First-principles data

Ni2CuSbO6 (P1) by r²SCAN+U → unsigned quadrupole coupling constant (QCC) of Sb 41.8 MHz, Sb NQR frequency ν_NQR (highest line) 11.5 MHz
ScAsTe (Pnma) by r²SCAN → unsigned quadrupole coupling constant (QCC) of As 185 MHz, As NQR frequency ν_NQR (highest line) 93.8 MHz, Te-site V_zz 5.13 ×10²¹ V/m², asymmetry parameter of the electric field gradient at Te 0.53
Cu2AsSe2S (Cmc2_1) by r²SCAN → unsigned quadrupole coupling constant (QCC) of As 110 MHz, As NQR frequency ν_NQR (highest line) 55.1 MHz, Se-site V_zz 28.0 ×10²¹ V/m², asymmetry parameter of the electric field gradient at Se 0.35, S-site V_zz 13.9 ×10²¹ V/m², asymmetry parameter of the electric field gradient at S 0.26
MgBa2B2S6 (C2/m) by r²SCAN → unsigned quadrupole coupling constant (QCC) of Mg 9.73 MHz, Mg NQR frequency ν_NQR (highest line) 2.88 MHz, B-site V_zz 2.46 ×10²¹ V/m², asymmetry parameter of the electric field gradient at B 0.00, unsigned quadrupole coupling constant (QCC) of B 2.41 MHz, B NQR frequency ν_NQR (highest line) 1.20 MHz
HfTiAgAu intermetallic (P4mm) by r²SCAN → unsigned quadrupole coupling constant (QCC) of Ti 11.9 MHz, Ti NQR frequency ν_NQR (highest line) 2.55 MHz, Ag-site V_zz -5.17 ×10²¹ V/m², asymmetry parameter of the electric field gradient at Ag 0.00
Ta2Ga2Al intermetallic (C2/c) by r²SCAN → unsigned quadrupole coupling constant (QCC) of Ga 20.4 MHz, Ga NQR frequency ν_NQR (highest line) 11.3 MHz, Al-site V_zz 2.26 ×10²¹ V/m², asymmetry parameter of the electric field gradient at Al 0.59, unsigned quadrupole coupling constant (QCC) of Al 8.03 MHz, Al NQR frequency ν_NQR (highest line) 2.27 MHz
Ta5Nb2Co6 intermetallic (R-3m) by r²SCAN → unsigned quadrupole coupling constant (QCC) of Co 17.8 MHz, Co NQR frequency ν_NQR (highest line) 3.77 MHz
Na2CuVF7 (sodium copper vanadium fluoride) (Pnma) by r²SCAN+U → unsigned quadrupole coupling constant (QCC) of V 10.9 MHz, V NQR frequency ν_NQR (highest line) 2.22 MHz